Q: What does OFR2 give for tetragonal Ca2LiO6Ru (space group I4/m) (under uniaxial strain of +1.6% in the [110] direction)?
A: The density of states within about 0.2 eV of the Fermi level is 0.373 states/eV per atom, the spin polarisation near the Fermi level is 73.58 % and the largest spin moment on one atom is 0.615 μB.

Q: What does MACE-MPA-0 (machine-learned potential) give for cubic Bi2Lu6O (space group Fm-3m)?
A: The formation energy is -0.83 eV/atom.

Task: estimate the OFR2 result for orthorhombic Al5Co3GeIr3 (space group Cmm2).
Answer: net magnetic moment 0.15 μB/atom

Q: What does PET-OMat-S (machine-learned potential) give for cubic AlNbNiTa (space group F-43m)?
A: The shear modulus (Hill average) is 20.06 GPa, the Young's modulus (Hill average) is 57.55 GPa, the elastic constant C11 is 163.8 GPa, the elastic constant C12 is 136.7 GPa, the elastic constant C44 is 26.08 GPa and the Poisson's ratio (Hill average) is 0.434.

Task: estimate the DFT-r2SCAN result for orthorhombic NiO3Sc (space group Pnma) (↑↓↑↓ spin stacking of (001) planes).
Answer: density 5.269 g/cm³ and mean distance to the nearest neighbour 1.922 Å

Task: estimate the MACE-MPA-0 (machine-learned potential) result for tetragonal Fe3Mn2Ni2 (space group I4mm) (-1% (110) biaxial strain).
Answer: energy relative to the unstrained cell 1.470 meV/atom and mean in-plane stress, positive in tension -2.167 GPa

Q: What does DFT-r2SCAN give for rhombohedral As2Ba3Be3H3P (space group R3) (+0.8% (10-10) biaxial strain)?
A: The volume is 18.4 Å³/atom.

Q: What does DFT-HSE06 give for tetragonal Au3Mg4Sb (space group I4/mmm)?
A: The volume is 19.2 Å³/atom.

Task: estimate the SevenNet-0 (machine-learned potential) result for rhombohedral F2La2OSe (space group R-3m) (under an applied pressure of 12 GPa).
Answer: volume 16.8 Å³/atom

Task: estimate the DFT-PBEsol result for tetragonal Li10P2Se12Si (space group P4_2mc) (under uniaxial strain of +1% in the [100] direction) (remark: doubtful).
Answer: hole mass (harmonic mean over directions) 1.707 m_e

Q: What does AM05 give for Y6Ga3O2 (space group I4/mmm)?
A: The density of states within about 0.4 eV of the Fermi level is 0.444 states/eV per atom.

Q: What does optB88-vdW give for monoclinic AgBi2SiTe4 (space group P2/m) (under an applied pressure of 2 GPa)?
A: The density of states within about 0.2 eV of the Fermi level is 0.441 states/eV per atom.